Calculated properties

amorphous Ga-Zn oxide (Ga:Zn = 1:5), Zn atom (bonded to 4 O at 1.89 to 1.99 Å), defect-free, quenched sample 6 by r2SCAN with semicore states (remark: such values missed their lab check; a learned potential made the glass) => nuclear quadrupole coupling constant C_Q of ⁶⁷Zn 17.3 MHz
amorphous In-Zn-O with In:Zn = 1:3, Zn atom (bonded to 4 O; 2.84 Å from the defect) at an O vacancy with one H 2.5 Å away (charge -1; as H on metal; the missing O was bonded to 1 In and 3 Zn; the metals nearest to the vacant site are Zn at 1.5 Å, Zn at 1.7 Å, In at 2.1 Å, Zn at 2.1 Å and Zn at 3.1 Å) by HSE06 on r2SCAN geometries (remark: such values missed their lab check; a learned potential made the glass; it may ionize in a larger cell; metals trap two of the electrons, and in HSE06 such forms are almost never as stable as charge +1; the sign means little, as η is near 1) => nuclear quadrupole coupling constant C_Q of ⁶⁷Zn 18.5 MHz
amorphous Ga-Zn-O with Ga:Zn = 1:2, Zn atom (bonded to 4 O; 2.59 Å from the defect) at interstitial H (charge +1; as a hydroxyl; nearest metals Ga at 2.5 Å, Zn at 2.6 Å, Zn at 2.7 Å, Ga at 2.8 Å and Zn at 3.0 Å) by LAK on r2SCAN geometries (remark: such values missed their lab check; a learned potential made the glass; includes a lasting rearrangement of the glass) => nuclear quadrupole coupling constant C_Q of ⁶⁷Zn 33.2 MHz
amorphous Ga-Zn-O with Ga:Zn = 1:1, Zn atom (bonded to 4 O at 1.92 to 2.07 Å) (the higher in coupling of 2 such), pristine structure from quench run 6 by r2SCAN with semicore states (remark: such values missed their lab check; a learned potential made the glass) => nuclear quadrupole coupling constant C_Q of ⁶⁷Zn 23.3 MHz
amorphous In-Zn-O with In:Zn = 1:5, Zn atom (bonded to 5 O; 3.83 Å from the defect) at an O vacancy (charge +2; the missing O was bonded to 4 Zn; nearest metals Zn at 2.1 Å, Zn at 2.4 Å, Zn at 2.5 Å, Zn at 3.1 Å and Zn at 3.2 Å) by LAK on r2SCAN geometries (remark: such values missed their lab check; a learned potential made the glass; includes a lasting rearrangement of the glass) => nuclear quadrupole coupling constant C_Q of ⁶⁷Zn 16.9 MHz
amorphous In-Zn oxide (In:Zn = 1:2), Zn atom (bonded to 4 O at 1.96 to 2.01 Å) (the lower in coupling of 2 such), defect-free, quenched sample 6 by LAK on r2SCAN geometries (remark: such values missed their lab check; a learned potential made the glass) => nuclear quadrupole coupling constant C_Q of ⁶⁷Zn -10.5 MHz